Computed values

- BaBi2F8 (C2/m): HSE06 electronic permittivity 2.90, refractive index 1.70, birefringence 0.043, reflectance below the gap 0.068, electronic polarisability 15.4 Å³ per formula unit